Computed values

| compound | symmetry | theory | result |
|---|---|---|---|
| cubic Al4GeS4 | Pa-3, No. 205 | r2SCAN + SOC | depth of the split-off band below the valence-band maximum 0.10 eV; spin splitting of the valence band 0.00 meV; k-linear spin-splitting coefficient of the valence band 0.00 eV Å; CB spin splitting 0.00 meV; spin-splitting coefficient α for conduction electrons 0.00 eV Å |
| tetragonal Ca2BrClF2 | P4mm, No. 99 | r2SCAN + SOC | depth of the split-off band below the valence-band maximum 0.38 eV; spin splitting of the valence band 0.00 meV; CB spin splitting 0.00 meV |
| monoclinic Ca4TeSe3 | P2/c, No. 13 | r2SCAN + SOC | depth of the split-off band below the valence-band maximum 0.58 eV; spin splitting of the valence band 0.00 meV; k-linear spin-splitting coefficient of the valence band 0.00 eV Å; CB spin splitting 0.00 meV; spin-splitting coefficient α for conduction electrons 0.00 eV Å |
| triclinic Cu4Ga3AlSe8 | P1, No. 1 | r2SCAN + SOC | depth of the split-off band below the valence-band maximum 0.13 eV; spin splitting of the valence band 0.00 meV; k-linear spin-splitting coefficient of the valence band 0.15 eV Å; CB spin splitting 0.00 meV; spin-splitting coefficient α for conduction electrons 0.07 eV Å |